Calculations on a (0001)-oriented rhombohedral Al2O3 surface (#166) with r2SCAN yield a surface energy per unit area of 0.11 J m⁻². In experiments on Al2O3 (phase not stated), the mean surface energy is 0.9 J/m². With r2SCAN, we obtain for a (105)-oriented tetragonal VMn4B3 surface (#140) a surface energy per unit area of 2.58 J m⁻². Calculations on a (010)-oriented orthorhombic LaThCo4B4 surface (#22) (spin-restricted) with r2SCAN yield a surface energy per unit area of 1.87 J m⁻². With r2SCAN, we obtain for a (101)-oriented tetragonal Mn2IrPt surface (#123) a surface energy per unit area of 2.35 J m⁻².